Computed values

With PBE+D3(BJ), we obtain for Pt3S2Se4 (P3m1) (+1% biaxial strain in the (0001) plane) a strain-induced change in total energy of 2.448 meV per atom and an average in-plane stress (tensile positive) of 2.006 GPa.
With MACE-MPA-0 (machine-learned potential), we obtain for Sc$_{2}$YLaO$_{6}$ (P-3m1, No. 164) ((0001)-plane biaxial strain: -1.5%, cell clamped out of plane) a strain-induced change in total energy of 6.856 meV per atom and an average in-plane stress (tensile positive) of -5.163 GPa.
With SevenNet-l3i5 (machine-learned potential), we obtain for Sr2Cu3O4Br2 (I4/mmm) (+0.5% uniaxial strain along [001]) a strain-induced change in total energy of 0.050 meV per atom and a uniaxial stress σ (positive in tension) of 0.164 GPa.
With DFT-PBE, we obtain for ZrHfSi$_{2}$O$_{8}$ (I-4m2, No. 119) (under uniaxial strain of +1.2% in the [100] direction) a strain-induced change in total energy of 1.515 meV per atom and a uniaxial stress σ (positive in tension) of 3.910 GPa.
With PET-OMAD-S (machine-learned potential), we obtain for cubic TaBiBa$_{2}$O$_{6}$ ((001)-plane biaxial strain: +1.6%, cell clamped out of plane) a strain-induced change in total energy of 7.908 meV per atom and an average in-plane stress (tensile positive) of 4.773 GPa.
With PET-MAD-S 1.6 (machine-learned potential), we obtain for ordered Hf$_{0.5}$Ti$_{0.5}$O$_{2}$ (I-4m2, No. 119) (under biaxial strain of +0.75% in the (001) plane) a strain-induced change in total energy of 1.234 meV per atom and an average in-plane stress (tensile positive) of 2.084 GPa.
Calculations on Sn$_{2}$GeSiO$_{8}$ (C2, No. 5) (under biaxial strain of -0.75% in the (100) plane) with SevenNet-0 (machine-learned potential) yield a strain-induced change in total energy of 0.164 meV per atom and an average in-plane stress (tensile positive) of -0.203 GPa.
Calculations on YLa$_{3}$O$_{6}$ (R-3, No. 148) (under biaxial strain of -3% in the (0001) plane) with MACE-MPA-0 (machine-learned potential) yield a strain-induced change in total energy of 14.95 meV per atom and an average in-plane stress (tensile positive) of -4.561 GPa.